Calculated properties

According to DFT-HSE06, orthorhombic Pd4ZnCuAl2 [Cmmm] has a formation energy per atom of -0.83 eV/atom.